[PBEsol ΔSCF on r2SCAN+rVV10 geometries] α-cristobalite SiO2 (101) with silanol number αOH = 4.9 nm⁻² (single silanols), surface O atom (bonded to H and Si, and to Ta of the adsorbate; level with the adsorbate-free surface's top heavy atom) beside the adsorbed product of the step O-TaCl4* + AlMe3 → O-TaMeCl3* + AlMe2Cl (earlier: TaCl5 binds at O-H and loses Cl as HCl), adsorption density 0.61 nm⁻² (remark: its lab check passed, but had no case like this; the product may have lower forms): O 1s core-electron binding energy (CEBE) from the adsorbate-free substrate's vacuum level on a scale anchored to one measured line = 539.03 eV, O 1s chemical shift referenced to the substrate's own O 1s line = 1.09 eV
[HSE06 ΔSCF on r2SCAN+rVV10 geometries] hydroxylated (-111) face of monoclinic-phase HfO2 bearing 2.3 terminal and 2.3 bridging OH groups per square nanometer, O atom (bonded to H and C, and to Hf of the surface; donating an H bond to O) of intact adsorbed EtOH, adsorption density 0.76 nm⁻² (remark: its lab check passed, but had no case like this): O 1s core-electron binding energy (CEBE) from the adsorbate-free substrate's vacuum level on a scale anchored to one measured line = 537.83 eV, O 1s chemical shift referenced to the substrate's own O 1s line = 2.64 eV